Simulation summary

Q: What does r²SCAN+rVV10 give for K2TeO3 (potassium tellurite) (R3, #146)?
A: The formation energy is -1.58 eV per atom.

Task: estimate the r²SCAN+rVV10 result for LaNiC2 (lanthanum nickel carbide) (Amm2, #38).
Answer: formation energy -0.36 eV per atom

Task: estimate the r²SCAN, of the electrons alone, at long wavelengths result for Ca2SbI (R-3m, #166).
Answer: birefringence 0.164 and refractive index 2.470

Q: What does r2SCAN meta-GGA give for CaAuSb (P6_3/mmc, #194)?
A: The net magnetic moment is 0.00 μB per atom.

Q: What does r2SCAN meta-GGA give for LiZn4P3 (R-3m)?
A: The net magnetic moment is 0.00 μB per atom.

Q: What does r2SCAN meta-GGA give for K3AuGe4 (Pmmn)?
A: The density is 4.13 g/cm³, the energy above competing phases is -53 meV/atom and the cohesive energy is 3.00 eV/atom.

Task: estimate the r2SCAN meta-GGA result for NaNbMoO6 (P1, #1).
Answer: volume 12.9 Å³ per atom

Task: estimate the r²SCAN, of the electrons alone, at long wavelengths result for ScTaS4 (I-4, #82).
Answer: refractive index 2.188 and birefringence 0.118

Task: estimate the r²SCAN+rVV10 result for HoCuS2 (Pnma, #62).
Answer: density 6.05 g/cm³ and energy above competing phases 15 meV/atom

Q: What does r2SCAN meta-GGA give for BaAu3Ge (P4mm, #99)?
A: The volume is 23.6 Å³ per atom.

Task: estimate the r²SCAN+rVV10 result for Sn2SeCl2 (P-3m1).
Answer: computed least direct gap 1.19 eV

Q: What does PBEsol, Reuss's bound at 300 K give for YIn2 (Imma, #74)?
A: The Reuss bulk modulus at 300 K by PBEsol is 59.4 GPa.

Task: estimate the r2SCAN meta-GGA result for CsNbO2F2 (P31m, #157).
Answer: net magnetic moment 0.00 μB per atom

Task: estimate the PBEsol, Reuss's bound at 300 K result for SmZn2Ge2 (I4/mmm, #139).
Answer: Reuss bulk modulus at 300 K by PBEsol 79.6 GPa

Q: What does r²SCAN+rVV10 give for Sr3Sc2O5I2 (Cmmm, #65) (remark: or more)?
A: The electron mass in the heaviest direction is 50 mₑ and the hole mass in the heaviest direction is 50 mₑ.

Task: estimate the r²SCAN+rVV10 result for Y3CuO6 (P-1, #2).
Answer: formation energy -3.13 eV per atom